Calculations on La2Cu3As3 in P6_322, #182 with r²SCAN yield a ρ of 6.22 g/cm³, an energy relative to competing phases of 181 meV/atom and a cohesion energy of 4.30 eV per atom.

Calculations on SmNi2Sn2 in P4/nmm, #129 with r²SCAN yield a ρ of 8.62 g/cm³, an energy relative to competing phases of -29 meV/atom and a DOS at the Fermi level of 0.57 per eV per atom.

Calculations on HfSnO3 in R-3, #148 with vdW-DF-cx yield a ρ of 6.75 g/cm³ and an energy relative to competing phases of 127 meV/atom.

Calculations on Rb3SbTe4 in P1, #1 with r2SCAN+rVV10 yield a ρ of 4.32 g/cm³ and a cohesion energy of 2.69 eV per atom.

Experimentally, BeAl2O4 (Pnma) has a density of 3.72 g/cm³ (olivine, 298 K, X-ray). Calculations on beryllium aluminate (BeAl2O4) in Pnma, #62 with r²SCAN yield a ρ of 3.71 g/cm³, an energy relative to competing phases of -19 meV/atom and a cohesion energy of 6.42 eV per atom.

Calculations on lead uranate (PbUO4) in Pbcm, #57 with r²SCAN yield a ρ of 9.20 g/cm³, an energy relative to competing phases of -56 meV/atom and a cohesion energy of 5.95 eV per atom.

With r2SCAN+rVV10, we obtain for Cs2Pd3PtSb4 in P2, #3 a ρ of 7.13 g/cm³, an energy relative to competing phases of 4 meV/atom, a cohesion energy of 3.77 eV per atom and a DOS at the Fermi level of 0.29 per eV per atom.

Calculations on Mg3Ga2AlB6 in P3m1 with r²SCAN yield a ρ of 3.72 g/cm³, an energy relative to competing phases of 51 meV/atom, a cohesion energy of 4.42 eV per atom and a DOS at the Fermi level of 0.18 per eV per atom.

Calculations on AlVO4 in R-3 with r2SCAN+rVV10 yield a ρ of 3.35 g/cm³, an energy relative to competing phases of 110 meV/atom and a cohesion energy of 6.13 eV per atom.

With r²SCAN, we obtain for K4CdAs2 in R-3m, #166 a ρ of 2.58 g/cm³, an energy relative to competing phases of -49 meV/atom and a cohesion energy of 2.01 eV per atom.

Calculations on Li4Sc5Po6Te4 in C2/m, #12 with r2SCAN+rVV10 yield a ρ of 6.39 g/cm³, an energy relative to competing phases of 14 meV/atom, a cohesion energy of 3.94 eV per atom and a DOS at the Fermi level of 0.19 per eV per atom.

Calculations on monoclinic scandium oxyfluoride in P2_1/c, #14 with r²SCAN yield a ρ of 3.87 g/cm³, an energy relative to competing phases of -28 meV/atom and a cohesion energy of 6.66 eV per atom.

Calculations on SrAgSF in Cmme, #67 with r²SCAN yield a ρ of 5.19 g/cm³, an energy relative to competing phases of -19 meV/atom and a cohesion energy of 4.38 eV per atom.